Computed values

* tetragonal NbSbSi in P4/nmm, (100) face, NbSbSi termination above NbSbSi: r²SCAN workfunction 4.33 eV
* κ-Co3AlC in Pm-3m: r²SCAN volume per atom 10.3 Å³/atom